| Crystal | Symmetry | System | Method | Remark | Result |
|---|---|---|---|---|---|
| vacancy-ordered double perovskite potassium hexachlorotitanate | - | (111)-oriented surface, 16.9 Å slab | TM | - | ionisation energy 6.82 eV |
| CdAt2 | R-3m | - | DFT (LDA) | without LO-TO splitting | highest Γ-point phonon frequency 139 cm-1 |
| Zn2HgS3 | No. 25 | Cd_{Hg}, x_Cd = 12.5% | DFT (LDA) | - | calculated maximum gap around the Fermi energy 0.962 eV; calculated highest occupied to lowest unoccupied eigenvalue gap 0.962 eV |
| MnPtCuAl | F-43m | (110) surface, 10.6 Å film | DFT-PBEsol | - | average DOS within approximately ±0.2 eV of the Fermi level 0.456 states/eV per atom; spin polarization near E_F -11.13 %; largest single-site spin moment (m_max) 3.901 μ_B |
| indium(III) antimonide-IV | No. 63 | Mn_{In} (site 2 of 2), 1 out of 12 | DFT-PBEsol | - | average DOS within approximately ±0.4 eV of the Fermi level 0.400 states/eV per atom; spin polarization near E_F -1.59 %; total magnetization of the cell 4.108 μ_B; largest single-site spin moment (m_max) 4.010 μ_B |
| CoNi2Sn4 | C2/m | (001) surface, 10.0 Å film | PBEsol+DMFT | - | calculated electronic band gap 0.00 eV |
| CuRb2F5 | No. 123 | - | DFT (LDA) | - | largest single-site spin moment (m_max) 0.000 μ_B |
| InCdAg3Au4 | No. 8 | - | OFR2 | - | average DOS within approximately ±0.4 eV of the Fermi level 0.298 states/eV per atom |
| CoSi4 | No. 139 | - | r2SCAN+SOC | - | average DOS within approximately ±0.4 eV of the Fermi level 0.245 states/eV per atom |
| NbAu2 | I4/mmm | (001) surface, 18.1 Å film | r2SCAN+SOC | - | average DOS within approximately ±0.2 eV of the Fermi level 0.691 states/eV per atom |
| CuYCaTe3 | No. 11 | (010)-oriented surface, 6.3 Å slab | DFT-HSE06 | - | ionisation energy 4.58 eV |
| ScPt2Si2 | P4/nmm | (100) surface, 11.6 Å film | PET-OMat-S (machine-learned potential) | - | E_surf 1.33 J/m2 |